First-principles data

strontium metaphosphate (Fdd2) by r2SCAN -> electronic part of the relative permittivity at the r²SCAN level 2.40
ordered Ba0.75Sr0.25O (Pm-3m) by r2SCAN -> electronic part of the relative permittivity at the r²SCAN level 3.80
Na2CdSe2 (P2/m) by r2SCAN -> electronic part of the relative permittivity at the r²SCAN level 4.93
strontium lutetium oxide (Cmcm) by r2SCAN -> electronic part of the relative permittivity at the r²SCAN level 3.93
CaGeF6 (Pna2_1) by r2SCAN -> electronic part of the relative permittivity at the r²SCAN level 2.04
BaSi6ON8 (Imm2) by r2SCAN -> electronic part of the relative permittivity at the r²SCAN level 3.97
InGaTe2 (C2/m) by r2SCAN -> electronic part of the relative permittivity at the r²SCAN level 8.03
BePO3F (P3m1) by r2SCAN -> electronic part of the relative permittivity at the r²SCAN level 1.81
ordered Mg0.75Zn0.25S (Pmn2_1) by r2SCAN -> electronic part of the relative permittivity at the r²SCAN level 4.11
otavite (cadmium carbonate) by r2SCAN -> electronic part of the relative permittivity at the r²SCAN level 3.13
boron oxide-I by r2SCAN -> electronic part of the relative permittivity at the r²SCAN level 2.69
Zn3H2Cl4 (Fdd2) by r2SCAN -> electronic part of the relative permittivity at the r²SCAN level 2.63
alpha-strontium uranate by r2SCAN -> electronic part of the relative permittivity at the r²SCAN level 5.63
LuBiO2I2 (P4mm) by r2SCAN -> electronic part of the relative permittivity at the r²SCAN level 5.75
tetragonal scheelite BiVO4 (I41/a) by r2SCAN -> electronic part of the relative permittivity at the r²SCAN level 6.46
molybdenum trioxide (Ima2) by r2SCAN -> electronic part of the relative permittivity at the r²SCAN level 7.16 [measured: MoO3 (Pnma): electronic permittivity = 5.31]
TaNSe (P213) by r2SCAN -> electronic part of the relative permittivity at the r²SCAN level 12.90
ilmenite silver antimonate by r2SCAN -> electronic part of the relative permittivity at the r²SCAN level 4.42
norsethite barium magnesium carbonate (R-3c) by r2SCAN -> electronic part of the relative permittivity at the r²SCAN level 2.69
AgMgN (Fddd) by r2SCAN -> electronic part of the relative permittivity at the r²SCAN level 9.14
CsSi (C2/c) by r2SCAN -> electronic part of the relative permittivity at the r²SCAN level 5.54
RbAuF4 (C2/m) by r2SCAN -> electronic part of the relative permittivity at the r²SCAN level 2.17
YPaO4 (C2/m) by r2SCAN -> electronic part of the relative permittivity at the r²SCAN level 4.96
La2TiS5 (Pba2) by r2SCAN -> electronic part of the relative permittivity at the r²SCAN level 8.99